At the r2SCAN level, Cl substituting for Sc at the metastable form of the coincidence interface of Al3Sc(111) with N-terminated wurtzite AlN(000-1) (substituting on the most open Sc site, one solute atom per 1.16 nm², matched at 4:13 surface cells, rotated by 13.9°, AlN strained by 3.2% and 3.2%) (remark: not checked against measurements; an idealized interface, with no sites tried inside the AlN; the clean interface may be only metastable; the solute relaxes over 1 Å off that site) shows an E_seg relative to a substitutional site in bulk Al3Sc (negative if bound) of -2.91 eV.